DFT results

Compound & System & Method & Remark & Result \\
\hline
monolayer SnS2 on a polar monolayer of CuBiP2S6 & √3×√3 on 1×1 cells, rotated by 30°, the polar layer strained to fit, the polar layer's dipole away from SnS2, which lies on its side without the Cu & HSE06 on r2SCAN+rVV10 geometries & not checked against measurements & VBO (SnS$_{2}$ − polar layer) -0.585 eV; energy of the highest SnS$_{2}$ valence state with respect to the vacuum underneath the polar layer -7.105 eV; conduction band offset of SnS$_{2}$ relative to the polar layer -1.017 eV; SnS$_{2}$ conduction band edge position versus the vacuum level outside the polar layer's bottom surface -4.617 eV \\
monolayer ZrSe$_{2}$ supported by a polar CuBiP$_{2}$Se$_{6}$ monolayer & ZrSe$_{2}$ on the polar layer's Cu-free face, √3×√3 on 1×1 cells twisted by 30°, polar layer strained to fit with its dipole pointing away from the interface & r2SCAN+rVV10 & not checked against measurements & VBO (ZrSe$_{2}$ − polar layer) 0.064 eV; energy of the highest ZrSe$_{2}$ valence state with respect to the vacuum underneath the polar layer -5.625 eV; conduction band offset of ZrSe$_{2}$ relative to the polar layer -0.751 eV; ZrSe$_{2}$ conduction band edge position versus the vacuum level outside the polar layer's bottom surface -4.774 eV \\
monolayer H-MoTe2 on a polar monolayer of α-In2Se3-type Ga2Te3 & 2×2 on √3×√3 cells, rotated by 30°, the polar layer strained to fit, the polar layer's dipole towards H-MoTe2, which lies on its fourfold side & optB86b-vdW & not checked against measurements; rough, as the gap is nearly or fully closed & valence band offset (H-MoTe2's edge minus the polar layer's) -0.634 eV; valence band edge of H-MoTe2 relative to the vacuum below the polar layer -5.751 eV; conduction band offset (H-MoTe2's edge minus the polar layer's) 0.450 eV; conduction band edge of H-MoTe2 relative to the vacuum below the polar layer -4.595 eV \\
monolayer ZrS$_{2}$ supported by a polar CuGaP$_{2}$Se$_{6}$ monolayer & ZrS$_{2}$ on the polar layer's Cu-free face, √3×√3 on 1×1 cells twisted by 30°, polar layer strained to fit with its dipole pointing away from the interface & rev-vdW-DF2 with spin-orbit coupling & not checked against measurements & VBO (ZrS$_{2}$ − polar layer) -0.656 eV; energy of the highest ZrS$_{2}$ valence state with respect to the vacuum underneath the polar layer -6.133 eV; conduction band offset of ZrS$_{2}$ relative to the polar layer -0.350 eV; ZrS$_{2}$ conduction band edge position versus the vacuum level outside the polar layer's bottom surface -5.053 eV \\
van der Waals bilayer of monolayer GaSe-type InS on polar monolayer α-In$_{2}$Se$_{3}$-type In$_{2}$S$_{3}$ & 1×1 on 1×1, polar layer strained to fit, P away from GaSe-type InS on its sixfold side & r2SCAN+rVV10 & not checked against measurements & valence band offset (GaSe-type InS's edge minus the polar layer's) 0.786 eV; valence band edge of GaSe-type InS relative to the vacuum below the polar layer -4.978 eV; conduction band offset (GaSe-type InS's edge minus the polar layer's) 1.263 eV; conduction band edge of GaSe-type InS relative to the vacuum below the polar layer -2.825 eV \\